{"compound": "orthorhombic MnTaV", "space_group": "Imma", "system": "neutral vanadium antisite on the Ta site, 36-site supercell, all Δμ = 0 relative to the elemental phases", "method": "PBEsol", "energy of formation [eV]": 0.61}
{"compound": "Zr2Co2Cu", "space_group": "P4/mbm", "system": "(101) surface, 12.2 Å film", "method": "optB88-vdW", "mean density of states in a window of roughly ±0.2 eV centred on E_F [states/eV per atom]": 0.904}
{"compound": "Pt3Ag2", "space_group": "I4/mmm", "system": "(101) surface, 8.3 Å film", "method": "PBEsol", "electron work function [eV]": 4.99}
{"compound": "trigonal Al5AsGaP5", "space_group": "P3m1", "system": "Ge_Al (site 4 of 5), substitution level 1/20", "method": "LDA", "remark": "doubtful: the moment doesn't fit the electron count, so bands are partly filled on this k-mesh", "total spin magnetic moment of the cell [Bohr magnetons]": 0.510, "largest single-site spin moment (m_max) [Bohr magnetons]": 0.040}
{"compound": "CdHgZn3Te5", "space_group": "Cm", "system": "(010) surface, 6.6 Å film", "method": "r2SCAN+D3(BJ)+SOC", "remark": "doubtful: it includes the strain energy of another functional's geometry", "surface energy σ [J/m^2]": 0.40}
{"compound": "(1 0 0) orthorhombic PdRb2SSe surface", "space_group": "Cmc2_1", "system": "film thickness 7.4 Å", "method": "HSE06", "conduction band minimum below the vacuum level [eV]": 1.64}
{"compound": "CsLi2Br3", "space_group": "P-4m2", "system": "Te substituting for Br (4-fold site), 1 in 24", "method": "PBEsol", "total spin magnetic moment of the cell [Bohr magnetons]": 1, "largest single-site spin moment (m_max) [Bohr magnetons]": 0.468}
{"compound": "Al3MoTi2", "system": "(100)-oriented slab, about 8 Å thick, orientation given in the ordered crystal's axes, with gallium in place of the outermost aluminum", "method": "PBEsol", "electron work function [eV]": 4.11}
{"compound": "monoclinic ordered Zn0.3Cd0.5Hg0.2Se0.2Te0.8", "space_group": "Pm", "method": "r2SCAN", "m_e* [m_e]": 0.06}
{"compound": "orthorhombic ordered Sn0.5Ge0.5Te", "space_group": "Pmc2_1", "system": "2D sheet, 1L", "method": "r2SCAN+rVV10", "remark": "doubtful", "VBM depth below vacuum [eV]": 4.18}
{"compound": "CaF2-type nickel disilicide", "system": "Ag_Si, substitution level 1/16", "method": "PBEsol", "substitutional energy [eV]": 0.81}
{"compound": "monoclinic ordered Hf0.25Zr0.75Cl2", "space_group": "Cm", "method": "rVV10", "E_f [eV per atom]": -1.82}
{"compound": "Ga2Ge2O7", "space_group": "P21/c", "method": "r2SCAN+D3(BJ)-ATM", "mean atomic volume [Å^3/atom]": 11.8}
{"compound": "Zr3AgZn2", "space_group": "P4/mmm", "system": "Hf substituting for Zr (13-fold site), 1 in 12", "method": "HSE06", "remark": "doubtful: it relaxed to a cell whose proportions differ from the given one's by over 8%", "substitutional energy [eV]": 0.20}
{"compound": "rhombohedral Al3Ca2Pt", "space_group": "R-3m", "system": "neutral Ca_Al, 24 atoms/cell", "method": "r2SCAN", "mean density of states in a window of roughly ±0.4 eV centred on E_F [states/eV per atom]": 0.435}
{"compound": "SrRh2Ga2", "space_group": "Fddd", "system": "(010) surface, 5.2 Å film", "method": "r2SCAN", "electron work function [eV]": 3.91}